Simulation summary

yttrium scandium aluminum oxide YScAl2O6 (P-3m1), (10-10) in-plane biaxial strain of +2.4%
functional: DFT (PBEsol)
energy relative to the unstrained structure: 11.27 meV atom⁻¹
average in-plane stress (σxx + σyy)/2 (tensile > 0): 6.874 GPa

MnZn3 (P4/mmm), +1.6% biaxial strain in the (001) plane, other dimensions held
functional: SevenNet-0 (machine-learned potential)
remark: doubtful
energy relative to the unstrained structure: 3.223 meV atom⁻¹
average in-plane stress (σxx + σyy)/2 (tensile > 0): 2.180 GPa

calcium zirconium trioxide (P3m1), (0001) in-plane biaxial strain of +2%
functional: DFT (LDA)
energy relative to the unstrained structure: 9.039 meV atom⁻¹
average in-plane stress (σxx + σyy)/2 (tensile > 0): 6.027 GPa

WS3 (Pm-3m), +3% biaxial strain in the (001) plane
functional: GFN1-xTB (tight binding)
energy relative to the unstrained structure: 35.61 meV atom⁻¹
average in-plane stress (σxx + σyy)/2 (tensile > 0): 6.805 GPa

barium titanium tin oxide Ba2TiSnO6 (Amm2), uniaxial strain ∥ [001]: +2%
functional: rigid-ion Morse (force field)
remark: doubtful
energy relative to the unstrained structure: 3.802 meV atom⁻¹
applied uniaxial stress (σ > 0 for tension): 4.479 GPa

WMo3S4Se4 (P3m1), (0001) in-plane biaxial strain of -2.4%
functional: GFN1-xTB (tight binding)
remark: doubtful: it relaxed to a cell whose proportions differ from the given one's by over 8%
energy relative to the unstrained structure: 12.74 meV atom⁻¹
average in-plane stress (σxx + σyy)/2 (tensile > 0): -4.753 GPa

BiSbS3, atomically thin sheet, in-plane strain: +1.6%, biaxial
functional: DFT (LDA)
energy relative to the unstrained structure: 3.878 meV atom⁻¹
mean in-plane stress (σxx + σyy)/2 (negative in compression): 1.544 N/m

β-NaFeO2-type zinc germanium dinitride, (001) in-plane biaxial strain of +3%
functional: DFT (PBEsol)
remark: doubtful
energy relative to the unstrained structure: 22.82 meV atom⁻¹

zirconium iron boride Zr2FeB2 (P4/mbm), [001]–[100] shear strain: +2.4%
functional: MACE-MPA-0 (machine-learned potential)
energy relative to the unstrained structure: 2.546 meV atom⁻¹
σ_shear: 2.704 GPa

Cu6SbAsSe8 (Amm2), +1.5% (001) biaxial strain, out-of-plane dimension fixed
functional: PET-OMat-S (machine-learned potential)
energy relative to the unstrained structure: 4.079 meV atom⁻¹
average in-plane stress (σxx + σyy)/2 (tensile > 0): 1.860 GPa

Al4P2AsSb (Pmm2), +2% uniaxial deformation along [010], cell otherwise fixed
functional: DFT (PBEsol)
energy relative to the unstrained structure: 3.629 meV atom⁻¹
applied uniaxial stress (σ > 0 for tension): 2.554 GPa

indium gallium aluminum arsenide InGa2AlAs4 (Pm), uniaxial strain ∥ [010]: +2.4%
functional: PET-MAD-S 1.6 (machine-learned potential)
energy relative to the unstrained structure: 4.074 meV atom⁻¹
applied uniaxial stress (σ > 0 for tension): 2.221 GPa